We ran DFT (r2SCAN) on HfO$_2$, polar orthorhombic phase (Pca21) ((001) layer biaxially strained by -3%) (remark: not checked against measurements) and found that its lattice constant a is 5.089 Å, its b-axis length is 4.879 Å and its c-axis length is 5.161 Å.
When Au on Sn's site in rutile SnO2 [P42/mnm] (charge +1) is calculated with DFT (r2SCAN) (remark: such values missed their lab check, which had only other elements), the initial-state Sn 3d BE shift vs. the perfect crystal (avg. of 2 atoms, 3.2 Å from defect center) is 0.39 eV and the initial-state Sn 3d BE shift vs. the perfect crystal (avg. of 3 atoms, 3.7 Å from defect center) is 0.34 eV.
We ran DFT (r2SCAN) on a vacancy–Y defect pair (VAl–YAl) in AlN (aluminium nitride) (N↑ − N↓ equivalent to 2 μB at q = -1 and 1 μB at q = -2, higher-lying local minimum at q = -2) (remark: such energies were too low in their lab check) and found that its E$_{em}$^vert (e⁻ capture, initial q = -1) is 2.38 eV, its optical ionization energy (vertical) for electron detrapping from charge -2 is 3.45 eV, its photon energy of vertical emission on hole capture at charge -2, if radiative is 1.46 eV and its E$_{opt}$ (vertical), hole photoionization to the valence band from charge -1 is 2.53 eV.
We ran DFT (r2SCAN) on an O atom (bonded to 2 In, 1 Ga and 1 Zn; 2.81 Å from the defect) at interstitial H (charge +1; as a hydroxyl; nearest metals In at 2.6 Å, Ga at 2.6 Å, In at 2.6 Å, Ga at 2.6 Å and In at 2.9 Å) in amorphous In-Ga-Zn-O (In:Ga:Zn = 2:1:1) (remark: not checked against measurements; a learned potential made the glass; includes a lasting rearrangement of the glass; without the cell's charged background, about 0.2 eV higher per unit of positive charge; with the core hole its sign may differ) and found that its initial-state O 1s core-level shift (CLS) from the mean O binding energy in the defect-free film is 0.23 eV and its initial-state chemical shift of the O 1s XPS binding energy from the same atom's defect-free value is -0.14 eV.
We ran r2SCAN+rVV10//rev-vdW-DF2 on the loss of one H atom from adsorbed CH$_3$C(C)C(CH$_2$)CH$_3$ to the Ru(10$\bar{1}$5) surface, leaving CH$_3$C(CH$_2$)C(C)CH$_2$* and H* (remark: the same calculation in rev-vdW-DF2 missed its lab check) and found that its reaction barrier measured from the adsorbed reactant is 0.15 eV.
When a freestanding 1.09-nm-thick (110)-oriented thin film of cubic Ir (iridium) [Fm$\bar{3}$m] (8 atomic planes, ordered array of 9.5 Cl adatoms per nm² on the upper surface, at 300 K, current flow in the [1$\bar{1}$0] direction) is calculated with DFT (r2SCAN) (remark: not checked against measurements; magnetic here, unlike the bulk, perhaps spuriously; functionals differ widely on its moments; the adsorbed atoms are so close that they probably repel and overlap; for the clean film: a lower magnetic state may have been missed), the G$_{bal}$/G$_{bal}$,clean along the same crystal direction is 0.891.
We ran scalar-relativistic r2SCAN on an isolated F⁰–V⁰ atom pair (lowest state found, E(AB) − E(A) − E(B)) (remark: not checked against measurements; r2SCAN's free V atom has a configuration that isn't the lowest in CCSD(T)) and found that its interatomic potential at 0.7 Å is 134.3 eV, its interatomic potential at 0.8 Å is 77.72 eV, its interatomic potential at 0.9 Å is 46.44 eV, its interatomic potential at 1 Å is 27.02 eV, its interatomic potential at 1.1 Å is 14.40 eV and its interatomic potential at 1.2 Å is 6.223 eV.
When a C atom (in CHF2; bonded to H and 2 F, and to O of the surface) of reacted CF2 (turned into CH2F2O (with H2O from the slab, with no bond to the surface)) on amorphous Al$_2$O$_3$ surface with OH at an areal density of 7.2 nm⁻² (adsorbed at an areal density of 0.90/nm²) is calculated with r2SCAN ΔSCF on r2SCAN+rVV10 geometries (remark: its lab check passed, but had no case like this; one small patch, and a learned potential made the glass; the surface is metastable, as it has a lower form; other products may be lower), the E$_B$(C 1s) (adsorbate-free surface E$_{vac}$ = 0, calibrated to one experimental line) is 297.46 eV.